[rev-vdW-DF2] Pb5Se2I6 (C2/m), on the lattice of Pb5S2I6: electron band mass = 0.44 mₑ
[rev-vdW-DF2] GaNbF8 (Cmmm) (remark: doubtful): electron band mass = 6.46 mₑ
[r2SCAN+rVV10] CaSnTi2O6 (P4mm) (remark: doubtful): electron band mass = 0.90 mₑ
[DFT (r2SCAN)] H8N2ClF (F-43m), at 2.5 GPa: electron band mass = 0.44 mₑ